Simulation summary

Task: estimate the HSE06 on r2SCAN geometries result for a Zn atom (neighbours O at 1.90, 1.94, 2.03 and 2.09 Å; nearest metal In at 2.92 Å; 4.38 Å from the defect) at an O vacancy holding one H (charge 0; as H on metal; the missing O was bonded to 2 In, 1 Ga and 1 Zn; nearest metals Zn at 1.6 Å, In at 2.1 Å, In at 2.7 Å, Ga at 3.2 Å and Zn at 3.5 Å) in amorphous InGaZnO4 of low density (5.53 g/cm³) (remark: not checked against measurements; a learned potential made the glass; the isotropic part lacks core polarization; this form is never the stable one in HSE06).
Answer: isotropic ⁶⁷Zn hyperfine coupling 4.9 MHz, principal ⁶⁷Zn hyperfine value (smallest in size) 4.5 MHz, principal ⁶⁷Zn hyperfine value (middle in size) 4.5 MHz and principal ⁶⁷Zn hyperfine value (largest in size) 5.6 MHz